Simulation summary

[binary-encounter-Bethe (BEB) theory on Hartree-Fock orbitals with an ωB97M-V threshold] gaseous PH(NEt2)2, name: bis(diethylamino)phosphine (remark: this method missed its lab check): maximum total electron ionization cross section σ_max = 29.2 Å²
[harmonic transition-state theory on rev-vdW-DF2] SiH2I2(a) → SiH2I(a) + I(a) on Si-terminated NbSi2(10-12) predosed to a coverage of 16.3 F atoms/nm², surface cell area 1.53 nm² (remark: this method missed its lab check on clean surfaces' barriers; the layer has a lower arrangement that the search missed; the surface itself rearranges; the layer rearranges into a higher form than its reference, and a lower one may exist; may include a further rebuilding of the surface; only an estimate, as no saddle converged): log10 of the unblocked reaction probability per gas-surface encounter at 300 °C (no blocking by the layer) = -21.1
[r²SCAN] ruthenium (P63/mmc), ordered alloy with rhenium at a site fraction x = 1/16 on the ruthenium sublattice, charge-neutral Ru15Re cell with P-6m2 symmetry, under [0001] uniaxial tensile stress, remaining stresses zero: length of the most stretched Ru–Ru bond at 15% tensile strain = 3.122 angstrom
[r²SCAN] wurtzite ZnO (P63mc), Al on Zn's site next to Li on Zn's site, charge 0, Cs symmetry, local vibrational mode: the 10th highest of 10, in a phonon gap: kinetic energy distribution (KED) fraction for the Al atom in the defect = 0.29, fractional contribution to the mode's kinetic energy from the larger contributor of 2 oxygen atoms 1.80 Å from the defect's aluminum = 0.11, modal KE fraction (O neighbour, 1.79 Å from defect Al) = 0.11, fractional contribution to the mode's kinetic energy from the smaller contributor of 2 oxygen atoms 1.80 Å from the defect's aluminum = 0.10, modal KE fraction (O neighbour, 1.76 Å from defect Al) = 0.05, vibration angle of the defect's Al atom with respect to the c-axis = 55 degrees
[r2SCAN-D4//ωB97X-D3(BJ)] reaction of Al(CH3)3 with HBr to form Al(CH3)2Br and CH4 in the gas phase: ΔrH(298 K) = -176.7 kJ/mol
[DLPNO-CCSD(T)/CBS//B3LYP-D4 plus ωB97M-V/SMD solvation] formation of Si(OH)(NH2)2(OOH) and SiH3(OH) from Si(OH)(NH2)2(OSiH3) and H2O2 in aqueous solution, purely implicit solvation in pure water, undissociated molecules at 1 M (remark: checked against only a few measurements): Gibbs free energy change for the reaction at 25 °C = 26.0 kJ/mol
[r2SCAN+rVV10] glassy GeSe2, reaction Ge-Se + NH3 → Ge-NH2 + H-Se of one molecule with one Ge-Se bond, minimum over the sampled bonds of this type (remark: this method missed its lab check on reaction energies; a learned potential made the glass): overall reaction energy from the free gas molecule and guest-free glass to the product (negative if downhill) = 0.00 eV
[r²SCAN] tetragonal SrTiO3 (I4/mcm), Rh on Ti's site, charge -1 (remark: such values missed their lab check, which had only other elements): mean initial-state Sr 3d binding energy shift of 8 atoms at 3.4 Å from the defect centre, relative to the pristine crystal = 0.11 eV, mean initial-state Ti 2p binding energy shift of 3 atoms at 3.9 Å from the defect centre, relative to the pristine crystal = -0.13 eV
[r²SCAN] amorphous In-Ga-Zn-O (In:Ga:Zn = 2:3:1), 12 O atoms (those within 4 Å of the defect) at interstitial H (charge -1; as H on metal; nearest metals Ga at 1.5 Å, Ga at 2.5 Å, Ga at 2.7 Å, In at 2.9 Å and In at 3.2 Å) (remark: not checked against measurements; a learned potential made the glass; usually not the lowest form at this charge; without the cell's charged background, about 0.2 eV higher per unit of positive charge): initial-state contribution to the mean oxygen 1s binding-energy shift from the same atoms in the absence of the defect = -0.13 eV
[transition-state theory on r2SCAN+rVV10] glassy Si4O5N2, reaction Si-O + H2 → Si-H + H-O of one molecule with one Si-O bond, one site chosen for a low TS energy: bond length 1.69 Å, Si under attack bound to 3 N and 1 O, departing O bound to 2 Si, ∠Si–O–Si = 94° (remark: not checked against measurements; a learned potential made the glass; other bonds change too; no tunnelling or back reaction): base-10 logarithm of the ZPE-inclusive rate prefactor in s⁻¹ at 900 °C = 10.9
[r²SCAN] amorphous In-Ga-Zn-O (In:Ga:Zn = 1:3:6), O atom (bonded to 1 In, 2 Ga and 1 Zn; 3.01 Å from the defect) at an O vacancy holding one H (charge +1; as H on metal; the missing O was bonded to 2 Ga and 2 Zn; nearest metals Zn at 1.8 Å, Ga at 1.9 Å, Ga at 2.4 Å, Zn at 2.4 Å and Ga at 3.5 Å) (remark: not checked against measurements; a learned potential made the glass; without the cell's charged background, about 0.2 eV higher per unit of positive charge; with the core hole its sign may differ): O 1s XPS binding energy shift (initial-state approximation) referenced to the mean of all O sites in the defect-free film = 0.97 eV, initial-state oxygen 1s core-electron binding energy minus that of the same atom without the defect = 0.06 eV
[r2SCAN+rVV10] silicon (001) (clean, 2x1 reconstruction), band of the Ge-H stretch of GeH bonded to three Si (one mode per cell) at the reacting site after the step NH3(g) → NH2* + H* (at neighbouring atoms of two dimers in one row (bare Ge and bare Ge)), cell area 2.4 nm² (remark: not checked against measurements; the product may have lower forms): infrared band strength per cell for out-of-plane polarisation = 15 km/mol